Calculated properties

We ran DFT-HSE06 on a Zr atom (bonded to 7 O at 2.01 to 2.63 Å; 2.5 Å from the defect's centre; 1.5 Å into the orthorhombic Hf0.5Zr0.5O2 from the interface) at an O vacancy with added N (charge +3; spin moment 2 μB; 0.1 Å into the orthorhombic Hf0.5Zr0.5O2 from the interface) in a stack of (100)-oriented orthorhombic Hf₀.₅Zr₀.₅O₂ on amorphous SiO₂ (remark: one small model of the interface; the alloy is an ordered stand-in; includes a wider rearrangement of the stack; atoms move off their sites) and found that its intrinsic-atomic-orbital (IAO) charge of Zr (ground state) is 1.61 e.
When a Zr atom (bonded to 7 O at 2.03 to 2.60 Å; 2.4 Å from the defect's centre; 3.9 Å into the amorphous ZrO2 from the interface) at an O vacancy (charge 0; 4.1 Å into the amorphous ZrO2 from the interface) in a stack of amorphous ZrO2 on amorphous Al2O3 is calculated with DFT-HSE06 (remark: one small model of the interface; includes a wider rearrangement of the stack), the intrinsic-atomic-orbital (IAO) charge of Zr (ground state) is 1.34 e.
When a Zr atom (bonded to 7 O at 1.98 to 2.39 Å; 2.9 Å from the defect's centre; 0.9 Å into the amorphous ZrO2 from the interface) at an O vacancy (charge +1; spin moment 1 μB; 2.8 Å into the amorphous ZrO2 from the interface) in a stack of ZrO₂ on SiO₂ (both amorphous) is calculated with DFT-HSE06 (remark: one small model of the interface; includes a wider rearrangement of the stack; atoms move off their sites), the intrinsic-atomic-orbital (IAO) charge of Zr (ground state) is 1.45 e.